Simulation summary

formula & symmetry & system & functional & remark & result \\
\hline
monoclinic hafnium dioxide & P2$_{1}$/c & Na$_\text{Hf}$, N↑ − N↓ equivalent to 1 μB at q = 0 and 0 μB at q = -1, higher-lying local minimum at q = -1 & HISS & this method missed its lab check & (0/-1) thermodynamic transition level above the valence band edge 2.07 eV; (0/-1) thermodynamic transition level below the conduction band edge 4.50 eV \\
reaction (EtCp)* → cyclo[C(CHCH3)CHCHCHCH]* + H* on Al/Co-terminated CoAl(110) & - & - & rev-vdW-DF2 & this method missed its lab check & E$_{a}$ from the adsorbed reactant 0.25 eV \\
Al-Li compound Al$_{3}$Li & Pm$\bar{3}$m & randomly placed Al vacancies, concentration 8% on the aluminum sublattice, 5.8 per 100 sites overall & r2SCAN on PBEsol geometries & - & N(E$_{F}$) 0.33 states/(eV atom) \\
reaction Ti(CH2)* → Ti* + CH2* on Al-terminated γ-TiAl(110) & - & - & harmonic transition-state theory on optB88-vdW//rev-vdW-DF2 & the same calculation in rev-vdW-DF2 missed its lab check on barriers; the saddle has no imaginary mode on a rigid slab; the barrier may be too low, as DFT didn't follow the whole path & base-10 logarithm of the forward reaction rate constant in s⁻¹ at 200 °C 3.4; base-10 logarithm of the forward reaction rate constant in s⁻¹ at 300 °C 5.1; base-10 logarithm of the forward reaction rate constant in s⁻¹ at 400 °C 6.3; log10 of the reverse reaction rate per site in s⁻¹ at unit coverages and 300 °C 7.8 \\
amorphous InGaZnO4 of low density (4.75 g/cm³) & - & O atom (neighbours Ga at 1.83 Å (which has 4 O), Zn at 1.98 Å (4 O), In at 2.18 Å (3 O); 3.72 Å from the defect) at an O vacancy (charge 0; the missing O was bonded to 3 In; nearest metals In at 1.9 Å, In at 2.0 Å, In at 3.0 Å, Zn at 3.3 Å and In at 3.6 Å), 1 eV broadening, energy scale calibrated to ZnO's measured peak & r2SCAN with a full core hole & not checked against measurements; a learned potential made the glass & absolute height of the 1st of 3 peaks in the oxygen K-edge absorption spectrum 0.95 Mb; peak absorption cross section at the oxygen K edge (2nd peak out of 3) 0.78 Mb; O K-edge XAS peak height (absolute cross section, 3rd of 3 peaks) 0.50 Mb \\
gas-phase reaction AsH2(NH2) → AsH + NH3 & - & - & ωB97M-V//PBE0-D3(BJ) & not checked against measurements & enthalpy change of the reaction at 298 K 108.9 kJ/mol; ΔG (298 K, 1 bar) 71 kJ/mol; ΔG (500 K, 1 bar) 45 kJ/mol; ΔG (700 K, 1 bar) 20 kJ/mol \\
MoF$_{6}$(ads) → MoF$_{5}$(ads) + F(ads) on tetragonal MoSi$_{2}$(112) (Si termination, F precoverage 9.7 nm⁻²) & - & periodic surface cell of 1.24 square nanometres & harmonic transition-state theory on rev-vdW-DF2 & this method missed its lab check on clean surfaces' barriers; the barrier may be too high, as the path starts above the reactants' lowest state; the surface itself rearranges; the layer rearranges into a higher form than its reference, and a lower one may exist; may include a further rebuilding of the surface; any barrier to entering the layer is left out & log10(reaction probability per collision from the gas) at 300 °C, site blocking by the layer ignored -0.2 \\
amorphous H$_{12}$Si$_{108}$ (a-Si:H, 10 at.% H) & - & reaction Si-H + H2O → Si-OH + H2 of one molecule with one Si-H bond, at one 1.5 Å bond picked for a low transition state, with the attacked Si bonded to H at 1.50, Si at 2.32, Si at 2.37 and Si at 2.38 Å, and the leaving H to 1 Si & r2SCAN+rVV10 & a learned potential made the glass; other bonds change too; some cells of the glass have a lower form & ZPE(pre-reaction complex) − ZPE(free molecule) − ZPE(empty glass) 0.08 eV; zero-point energy correction to the transition-state energy relative to the free gas and the empty glass -0.01 eV \\
gaseous H2SO4 & - & name: sulfuric acid & ωB97M-V//ωB97X-D3(BJ) & not checked against measurements & AEA (anion consists of loosely bound fragments) 1.79 eV; VDE (fragmented anion, loosely held together) 4.12 eV \\
gas-phase electron-impact dissociative ionization e + NbFCl$_{3}$ → NbFCl$_{2}$⁺ + Cl + 2e & - & - & CCSD(T)//ωB97X-D3(BJ) & not checked against measurements & 0 K thermochemical threshold energy 12.20 eV \\
dissociation of adsorbed SiHN(C(CH$_{3}$)(NCH(CH$_{3}$)$_{2}$))(CH(CH$_{3}$)$_{2}$) into adsorbed iPr-amd and adsorbed SiH on Co/Si-terminated CoSi(100) & - & iPr-amd: N,N'-diisopropylacetamidinate & rev-vdW-DF2 & - & d$_{TS}$(N-Si), breaking bond 2.60 Å; magnitude of the TS imaginary frequency with the slab atoms held fixed 52 1/cm; net adsorbate charge at the transition state from Bader analysis -0.31 e; zero-point energy contribution to the forward activation barrier -0.02 eV \\
a single Mo adatom on one layer of pseudomorphic Al on Ru(0001) & - & - & r2SCAN+rVV10 & not checked against measurements; functionals disagree on its spin; the added element's arrangement is assumed & lowest hopping diffusion barrier 0.214 eV \\
aqueous complexation reaction [Fe(H$_{2}$O)$_{6}$]3+ + C$_{2}$H$_{3}$N = [Fe(C$_{2}$H$_{3}$N)(H$_{2}$O)$_{5}$]3+ + H$_{2}$O & - & ligand, in any protonation state: acetonitrile & ωB97M-V/C-PCM//B3LYP-D4 with no outer waters & the same calculation in ωB97M-V/SMD missed its lab check & log stability constant (log₁₀ K) at 25 °C -0.9 \\
beryllium- and silicon-codoped wurtzite AlN, with 4.17% and 4.17% of cation sites occupied, respectively & - & zero stress, single Al$_{44}$Be$_{2}$Si$_{2}$N$_{48}$ SQS, monodomain state & DFT-LDA & the same calculation in r2SCAN+rVV10 missed its lab check & d$_{33}$ 5.7 pm/V; d$_{31}$ -2.4 pm/V; d$_{15}$ -2.9 pm/V; piezoelectric strain coefficient d33,f of a laterally clamped film, along c 4.32 pm/V \\
hydrogen-passivated silicon (001) 2×1 surface at +3.0% strain parallel to the surface & - & reaction Ge2H6(g) + H* → GeH3* + GeH4(g) (exchange with a surface group; the molecule's Ge atom gives one of its own H atoms to the leaving group, and takes the surface's) at a surface Si atom, 2.51 nm² simulation cell & ωB97M-V//r2SCAN+rVV10 with a CCSD(T) cluster correction & not checked against measurements & adsorption energy of the reactant before it reacts (negative values mean binding) -0.52 eV; overall reaction energy, from separated reactants to separated products -0.17 eV; reaction energy excluding product desorption (separated reactants to adsorbed products) -0.39 eV; E$_{des}$ (product) 0.22 eV \\
wurtzite Al0.67Sc0.33N with Ca on 6.25% of the cation sites and compensating vacancies on 2.08% of the N sites & - & stress-free, one quasi-random Al29Sc16Ca3N47 cell, uniform polarization reversal through the layered hexagonal structure & DFT (r2SCAN) & the same calculation in r2SCAN+rVV10 missed its lab check; real films switch at far lower fields & homogeneous-switching coercive field from the path's steepest slope, forward 14.6 MV/cm; intrinsic coercive field for backward switching, from the steepest slope of the energy path 10.5 MV/cm \\
the (102) twin boundary in monoclinic ZrO2 & - & - & DFT (r2SCAN) & from thin grains and few k-points, so it can be tenths of an eV off & highest occupied level relative to the bulk valence band maximum -0.04 eV; lowest unoccupied level relative to the bulk CBM 0.10 eV \\
amorphous InZnO_x (In/Zn = 1/3) & - & O atom (bonded to 2 In and 2 Zn; 3.07 Å from the defect) at an O vacancy holding two H (charge +2; as one H on metal and a hydroxyl; the missing O was bonded to 1 In and 3 Zn; nearest metals Zn at 2.0 Å, Zn at 2.3 Å, Zn at 2.4 Å, In at 2.4 Å and Zn at 3.2 Å) & LAK on r2SCAN geometries & such values missed their lab check; a learned potential made the glass; the sign means little, as η is near 1 & NQCC C_Q for ¹⁷O 3.18 MHz \\
the reaction CNH* → NH* + C* on Ni(111) & - & - & optB88-vdW//rev-vdW-DF2 & not checked against measurements & energy of reaction with all species adsorbed separately 0.19 eV \\
NMe3 adsorbed on W(110), with half a layer of O in threefold hollows (2×1) & - & coverage 0.88 per nm², intact & rev-vdW-DF2 & - & shortest bond from adsorbate N to surface W 2.69 Å \\
amorphous In-Ga-Zn oxide (In:Ga:Zn = 3:1:1) & - & O atom (neighbours Ga at 1.86 Å (which has 4 O), Ga at 1.91 Å (3 O), In at 2.07 Å (5 O); 2.64 Å from the defect) at an O vacancy holding one H (charge 0; as H on metal; the missing O was bonded to 3 In and 1 Ga; nearest metals Ga at 1.6 Å, In at 2.3 Å, In at 2.5 Å, In at 3.6 Å and Ga at 3.8 Å) & LAK on r2SCAN geometries & not checked against measurements; a learned potential made the glass; it may ionize in a larger cell; this form is never the stable one in HSE06 & isotropic ¹⁷O hyperfine constant a$_{iso}$ -132 MHz; smallest-magnitude principal component of the oxygen-17 hyperfine interaction -122 MHz; ¹⁷O hyperfine tensor eigenvalue of second-largest magnitude -122 MHz; ¹⁷O hyperfine principal value (largest in magnitude) -151 MHz \\
antipolar orthorhombic ZrO$_{2}$ (space group Pbca) in which yttrium substitutes for 6.25% of the cations and fluorine for 3.12% of the anions & - & fully relaxed Zr$_{30}$Y$_{2}$O$_{62}$F$_{2}$ supercell, one special quasi-random structure & r2SCAN+rVV10 & - & mean Bader charge on Y atoms 2.26 e; mean Bader charge on Zr atoms 2.69 e; mean Bader charge on O atoms -1.35 e; mean Bader charge on F atoms -0.82 e \\
amorphous InGaO_x (In/Ga = 1/1) & - & Ga atom (bonded to 5 O at 1.82 to 2.31 Å), no defects, quench #2 & LAK on r2SCAN geometries & such values missed their lab check; a learned potential made the glass & quadrupole interaction constant C_Q of the ⁷¹Ga nucleus -24.6 MHz \\
gaseous Hf(NMe2)3(iPr-amd) & - & iPr-amd: N,N'-diisopropylacetamidinato & PBE0-D3(BJ) & - & μ 3.07 D; HOMO eigenvalue -5.35 eV; calculated frontier orbital energy gap 4.98 eV; E$_{ZPVE}$ 1281.9 kJ/mol; S⦵(298 K) 775 J/(mol K); harmonic wavenumber of the most intense infrared absorption 1592 1/cm \\
niobium trialuminide & I4/mmm & F trapped at a vacancy of Al, minimum-energy V_Al site, F neighbors: 1 Al + 2 Nb, incl. E$_{f}$(V_Al), μ_F from HF consumed and H$_{2}$ formed, μ_Al from elemental Al & RPBE on rescaled r2SCAN geometries & not checked against measurements & solution energy without ZPE correction 3.10 eV; dissolution energy with r2SCAN zero-point correction 3.04 eV \\
polar orthorhombic (Pca21) HfO2 with Al on 6.25% of the cation sites and compensating vacancies on 1.56% of the O sites & - & (111) film at +2% biaxial strain, one quasi-random Hf30Al2O63 cell, uniform polarization reversal with the polar and spacer layers swapping roles & HSE06 on r2SCAN+rVV10 geometries & not checked against measurements; may be too low, as this method's own top may lie elsewhere; another path to the same state is lower & ferroelectric switching energy barrier 28.0 meV per formula unit \\
GaN & P63mc & threading edge (a-type) dislocation, Burgers vector 1/3⟨11-20⟩, line along [0001], glide plane (1-100), core structure: 5/7 ring, dipole array with cores 17 Å apart & HSE06 on r2SCAN geometries & this method missed its lab check & highest occupied level relative to the bulk VBM (bulk band gap 3.21 eV) 1.33 eV; lowest unoccupied level relative to the bulk VBM (bulk band gap 3.21 eV) 3.02 eV \\
amorphous InZnO_x (In/Zn = 1/2) & - & In atom (neighbours O at 2.08, 2.10, 2.14, 2.20 and 2.25 Å; nearest metal Zn at 3.11 Å; 5.16 Å from the defect) at an O vacancy (charge +1; the missing O was bonded to 2 In and 2 Zn; nearest metals In at 1.7 Å, Zn at 2.2 Å, Zn at 2.5 Å, In at 2.6 Å and Zn at 2.9 Å) & HSE06 on r2SCAN geometries & a learned potential made the glass; it may ionize in a larger cell; this form is never the stable one in HSE06 & integrated s spin density within the atom's PAW sphere 0.001 electrons; p-orbital spin population in the atom's PAW sphere 0.000 electrons; local d spin magnetization in the PAW sphere 0.000 electrons \\
gas-phase reaction MoOF4 + SiH(OSiH3)3 → MoH(OSi(OSiH3)3)F4 & - & second reactant: a molecular model of a hydride; surface modeled: silica & ωB97X-D3(BJ) & - & internuclear distance R(Si-H) of the ruptured bond in the reaction product 3.25 Å; Si-H Mayer BO (cleaved bond, product) 0.00; Mo–H internuclear separation for the product's new bond 1.65 Å; Mo–H Mayer bond order in the product (new bond) 0.93; Si–O internuclear separation for the product's new bond 1.67 Å; Si–O Mayer bond order in the product (new bond) 0.96 \\
B3-type GaN with cation-site occupancies of 12.5% Sr and 12.5% Ti & - & fully relaxed Ga$_{36}$Sr$_{6}$Ti$_{6}$N$_{48}$ supercell, one special quasi-random structure & DFT (PBEsol) & not checked against measurements; sensitive to the k-mesh or electronic state & total energy relative to the wurtzite structure 20.4 meV per formula unit \\
O vacancy in the vicinity of the a-SiO$_{2}$/a-Hf$_{0.5}$Zr$_{0.5}$O$_{2}$ interface & - & 3-coordinated site (all Zr) in amorphous Hf$_{0.5}$Zr$_{0.5}$O$_{2}$, 5.6 Å away from interface 1 & hybrid DFT (HSE06) & one site in one model; this method missed its lab check & isotropic 91Zr hyperfine splitting constant of the atom bearing the most spin density, in the -1 charge state -104.7 MHz \\
LuRe2 & P63/mmc & r2SCAN structure & DFT (PBEsol) & - & average Fermi velocity 4.28 ×10⁵ m/s \\